{"compound": "MgO", "space_group": "Fm-3m", "system": "Zr on Mg's site, charge 0, spin 1, about D4h symmetry", "method": "HSE06", "total spin population on the Mg atoms [electrons]": 0.18, "total spin population on the O atoms [electrons]": 0.51, "total spin population on the Zr atoms [electrons]": 1.31}